Computed values

## α-PbO₂-type TiO₂ supercell (16 formula units) containing 1 Be on the Ti sublattice and 1 oxygen vacancy, lowest in energy of the arrangements tried, cell shape and volume relaxed
DFT (LDA) results
remark: the same calculation in r2SCAN+rVV10 missed its lab check; the rutile cell is partly reconstructed; the rutile cell can't hold a distortion that may lower it; the α-PbO2-type cell is partly reconstructed; these methods wrongly put other TiO2 phases below rutile; the α-PbO2-type cell's phonons weren't tested
total energy with respect to the rutile phase: 6.2 meV per formula unit

## orthorhombic tantalum nitride Ta₃N₅ in Cmcm, orthorhombic, aluminum interstitial, μ_i = μ_i(pure element) for every species
hybrid DFT (HSE06) results
remark: a lower state may be missing; not checked against measurements
defect formation enthalpy with the Fermi energy at midgap: -1.95 eV
stable charge state q at midgap E_F: 3 e
formation energy (charge +3, Fermi level at VBM): -5.36 eV

## gas-phase dissociative electron attachment e⁻ + GeMeF3 → GeF3⁻ + CH3
PBE0-D3(BJ)//ωB97X-D3(BJ) results
remark: not checked against measurements
thermochemical threshold at 0 K: -0.08 eV

## AlMe3 adsorbed on amorphous Al2O3 with 7.2 OH per nm², coverage 0.90 per nm², intact
ωB97M-V//r2SCAN+rVV10 results
remark: not checked against measurements; one small patch, and a learned potential made the glass; counts from the monomer, though the vapour can be largely dimers; the surface is metastable, as it has a lower form; at best metastable, as a reacted form is lower in r2SCAN+rVV10; a bond of the surface opens
adsorption energy E_ads (negative = exothermic): -1.89 eV

## rutile TiO2 in P42/mnm, F on O's site, charge 0, spin 1/2, about Cs symmetry, nucleus: Ti with 5 O at 1.98 to 2.04 Å and 1 F at 2.08 Å, with the most spin
DD-PBE0 on HSE06 geometries results
atomic spin population (Voronoi partitioning): 0.653 electrons

## amorphous InGaZnO4 (cooled at 270 K/ps), O atom (bonded to 1 In and 2 Ga; 3.21 Å from the defect) at an O vacancy holding one H (charge +1; as H on metal; the missing O was bonded to 2 In, 1 Ga and 1 Zn; nearest metals Ga at 1.8 Å, In at 2.2 Å, In at 2.3 Å, Zn at 2.4 Å and In at 3.6 Å)
LAK on r2SCAN geometries results
remark: such values missed their lab check; a learned potential made the glass
nuclear quadrupole coupling constant C_Q of ¹⁷O: 4.47 MHz

## the reaction Mo(PhMe)2(g) + 3 H2(g) → Mo(s) + PhMe(g) + 7/2 C2H4(g)
rev-vdW-DF2 results
remark: this method missed its lab check, putting depositions too far uphill
electronic energy change of the reaction, ΔE: 0.00 eV
reaction free energy at 200 °C with each gas at 1 bar: -0.78 eV
reaction free energy at 300 °C with each gas at 1 bar: -1.02 eV
reaction free energy at 400 °C with each gas at 1 bar: -1.24 eV

## B-Ta₂O₅ in C2/c, monoclinic, hafnium at the tantalum position
DD-RSH-CAM results
distance between Hf and its nearest neighbor O in the +1 charge state: 1.94 angstrom
Hf dopant offset from the lattice site at q = +1: 0.25 angstrom
distance between Hf and its nearest neighbor O in the 0 charge state: 1.98 angstrom
Hf dopant offset from the lattice site at q = 0: 0.19 angstrom
distance between Hf and its nearest neighbor O in the -1 charge state: 1.94 angstrom
Hf dopant offset from the lattice site at q = -1: 0.03 angstrom

## zinc-blende InAs in F-43m, Bi on In's site
DD-RSH-CAM results
distance between Bi and its nearest neighbor As in the +2 charge state: 2.71 angstrom
Bi dopant offset from the lattice site at q = +2: 0.04 angstrom

## MFM capacitor at V = 0 (film: Pca21 Hf₀.₅Zr₀.₅O₂ (001), both electrodes: W (110)), 8 cation planes thick, ordered alloy, bcc W strained to fit the film, single domain, polarization counted from cubic fluorite, with Si in place of all the outermost cations at its top interface, polarized away from the top interface
PBEsol on r2SCAN+rVV10 geometries results
remark: not checked against measurements; an interface reacted
E_z in the film (+z along the out-of-plane polarization): 1.5 MV/cm

## D022 Ga₃Hf
RPBE results
remark: not checked against measurements
electron-phonon coupling constant λ: 0.299
transport electron-phonon coupling constant λ_tr along a: 0.318
c-axis transport electron–phonon coupling constant: 0.290
logarithmic average phonon frequency ω_log: 13.5 meV

## L12 Au₃Li, at the r2SCAN equilibrium geometry
r2SCAN + spin-orbit coupling + Boltzmann transport with a constant relaxation time results
remark: the same calculation in r2SCAN missed its lab check on Hall coefficients for a constant mean free path; the mean Hall coefficient's sign depends on the scattering that is assumed
ordinary Hall coefficient R_0 in the weak-field limit at 295 K (negative for electron-like carriers): 2.42 ×10⁻¹⁰ m³/C